Calculated properties

Compound & Case & Functional & Remark & Minimum harmonic wavenumber among the band's modes [cm⁻¹] & Harmonic wave number of the uppermost mode in the band [cm⁻¹] \\
\hline
trimethylsilylated α-cristobalite SiO$_{2}$(101) (2.4 OSiMe3/nm², 2.4 OH/nm²) & band of the rock of CH3 bonded to Si (mixed with the antisymmetric Si-C stretch of CH3 bonded to Si; motion of the slab's own bonds; the 3rd highest in wavenumber of 3 such; 9 modes per cell), lateral cell size 1.6 nm² & r²SCAN+rVV10 & such values missed their lab check in r2SCAN+rVV10; one of several forms of this termination; less sure, as it couples to atoms that were held & 670 & 699 \\